an extra C atom in amorphous Ti35Al15N50, in one cell, at the most stable site, with nearby atoms Ti 2.04, Al 2.07, Ti 2.13, Ti 2.14, Ti 2.24, Ti 2.25 Å away | r²SCAN (remark: a most stable site has a host atom moved to another place, and a lower one may have been missed; a learned potential made the glass) | lowest of the three normal-mode frequencies of carbon in a rigid host: 457 cm-1 | median of the three carbon vibration frequencies in the frozen-host approximation: 536 cm-1 | highest of the three normal-mode frequencies of carbon in a rigid host: 659 cm-1
atomic carbon incorporated interstitially just below the Al-terminated (110) facet of Al3Ti, 1.4 C/nm², most stable site at depth ≤ 2.15 Å | rev-vdW-DF2 | lowest of the three C normal-mode frequencies in a rigid host: 423 cm-1 | frequency ν of the second stiffest of the three localized C modes with the host held fixed: 601 cm-1 | highest of the three C normal-mode frequencies in a rigid host: 642 cm-1
excess carbon atom in a-Ta50N32O18, in one cell, at the highest saddle of the easiest endless path, with nearby atoms N 1.46, Ta 2.15, Ta 2.17, Ta 2.26, Ta 2.27, Ta 2.60 Å away | r²SCAN (remark: a learned potential made the glass; no mode is imaginary here, as the unstable one also moves the host) | lowest of the three normal-mode frequencies of carbon in a rigid host: 352 cm-1 | median of the three carbon vibration frequencies in the frozen-host approximation: 605 cm-1 | highest of the three normal-mode frequencies of carbon in a rigid host: 763 cm-1